First-principles data

According to GGA-PBEsol, ZrCuIn (P6_3mc) (same cell size and shape as ZrAuIn) (remark: without LO-TO splitting) has a highest phonon wavenumber at q = 0 (without LO–TO splitting) of 175 cm⁻¹.
At the PET-MAD-S 1.6 (machine-learned potential) level, SnGe3C2 (P3m1) (remark: without LO-TO splitting) shows a highest phonon wavenumber at q = 0 (without LO–TO splitting) of 673 cm⁻¹.
At the r²SCAN level, MgCdPt2In2 (P-4m2) (biaxially strained by +2% in the (001) plane, cell otherwise fixed) (remark: without LO-TO splitting) shows a highest phonon wavenumber at q = 0 (without LO–TO splitting) of 232 cm⁻¹.
According to HSE06, NbCo4Al (F-43m) (-1.5% [001] uniaxial strain) (remark: without LO-TO splitting) has a highest phonon wavenumber at q = 0 (without LO–TO splitting) of 403 cm⁻¹.
According to HSE06, barium orthogermanate (Ba2GeO4) (Fddd) (remark: without LO-TO splitting) has a highest phonon wavenumber at q = 0 (without LO–TO splitting) of 740 cm⁻¹.
According to GGA-PBEsol, NiZrO3 (R-3) (biaxially strained by +1.5% in the (10-10) plane, cell otherwise fixed) (remark: without LO-TO splitting) has a highest phonon wavenumber at q = 0 (without LO–TO splitting) of 618 cm⁻¹.
According to GGA-PBEsol, TiCuZnAl (Pmmm) (same cell size and shape as TiAuZnAl) (remark: without LO-TO splitting) has a highest phonon wavenumber at q = 0 (without LO–TO splitting) of 320 cm⁻¹.
At the r²SCAN level, CdZn3S3Se (R3m) (remark: without LO-TO splitting) shows a highest phonon wavenumber at q = 0 (without LO–TO splitting) of 338 cm⁻¹.